First-principles data

Compound, Space group, Theory, Remark, ΔHf [eV atom⁻¹]
SrGaAlSe4, "P4/nbm, no. 125", MS-PBEl, -, -1.20
Pd2P4S5O7, P1, WC, doubtful: it includes the strain energy of another functional's geometry, -1.07
LaCu2InO4, P-3m1, rev-vdW-DF2, -, -1.80
La3NbO7, "Cmcm, no. 63", DFT-HSE06, -, -3.42
Al3GaN2AsP, Cm, vdW-DF-cx, doubtful: it includes the strain energy of another functional's geometry, -0.66
Zn2LaCu, "F-43m, no. 216", DFT-HSE06, doubtful: it includes the strain energy of another functional's geometry, -0.23
ZnB2GeO6, "R-3, no. 148", AM05, -, -2.06
AgV2Ga4, "I4/mmm, no. 139", PET-OMAD-S (machine-learned potential), -, -0.08
V2MoSi, "P42/mmc, no. 131", PET-OMAD-S (machine-learned potential), -, -0.49
Ba2LaAgF8, "I4/mmm, no. 139", DFT-r2SCAN, -, -3.75
V2Ru3, "I4/mmm, no. 139", DFT-HSE06, doubtful: it includes the strain energy of another functional's geometry, -0.36
Cd4Se3O, "P-43m, no. 215", DFT-PBEsol, -, -0.61
ScGaN2, "P2/m, no. 10", DFT-r2SCAN, -, -1.14
HfPd6In, "P4/mmm, no. 123", AM05, -, -0.72
Al8C2S7O, "Cm, no. 8", MACE-MPA-0+D3(BJ) (machine-learned potential), -, -0.94
CaAuB, "P-6m2, no. 187", N12, -, 0.05